Simulation summary

r²SCAN run on HfZr3Sb2P2 [P3m1], Se substituting for P (next to 3 Hf and 3 Zr), 1 in 8 finished: substitutional energy = 0.67 eV
r2SCAN+D3(BJ) run on Sc2PTe2 [R-3m, rhombohedral], ultrathin sheet, 1-layer finished: cleavage energy Ecl = 0.40 J/m2
r2SCAN+SOC run on CsTl2NbTe4 [I-42m, tetragonal] finished: calculated VBM–CBM gap = 1.84 eV
PBEsol run on Ti6Al7 [R-3m, rhombohedral], neutral titanium vacancy defect (VTi) (16-fold site), 52 atoms per supercell finished: density of states within about 0.4 eV of the Fermi energy = 0.668 states/eV per atom
HSE06 run on Ca2YZn3, (110) slab, thickness t ≈ 8 Å finished: work function φ = 3.31 eV
r2SCAN+rVV10 run on chalcopyrite ZnGeP2 [I-42d, tetragonal], tungsten-on-germanium substitution (WGe), 1/10 substitution finished: substitutional energy = 1.98 eV
r²SCAN run on Ca3Y [P4/nmm], (110) surface, 8.0 Å film finished: calculated VBM–CBM gap = 0.00 eV
PBEsol+DMFT run on RhNi4 [I4/mmm, tetragonal] finished: largest long-lived d-shell local moment in the paramagnetic state = 0.330 Bohr magnetons, maximum equal-time d-shell moment = 1.266 Bohr magnetons, effective mass enhancement = 2.032